Calculated properties

At the RPBE ΔSCF on r²SCAN+rVV10 geometries level, a surface Mo atom (bonded to 10 Mo, and to N and Si of the adsorbate; 0.2 Å above the adsorbate-free surface's top heavy atom; one of 2 alike) beside reacted SiH2(NHtBu)2 (split into C8H21N2Si (on Mo) and H (on Mo)) on clean Mo(110) (at a coverage of 0.65/nm²) (remark: its lab check passed, but had no case like this; other products may be lower) shows a Mo 3d5/2 core-level binding energy (CLBE, Fermi-level reference, aligned to one measured peak) of 227.82 eV and a Mo 3d5/2 chemical shift referenced to the substrate's own Mo 3d5/2 line of -0.08 eV.
At the HSE06 ΔSCF on r²SCAN+rVV10 geometries level, a Mo atom (bonded to 4 N, and to 2 O of the surface) of intact adsorbed Mo(NMe2)4 on amorphous HfO2 with 6.7 OH per nm² (coverage 0.84 per nm²) (remark: its lab check passed, but had no case like this; one small patch, and a learned potential made the glass; a lower magnetic state wasn't used; its calibration, in a metal, may not carry over; at best metastable, as a reacted form is lower; less sure for a transition metal in a compound) shows a binding energy Eb of the molybdenum 3d5/2 level with respect to the vacuum level of the surface without adsorbates (calibrated to one measured line) of 234.04 eV.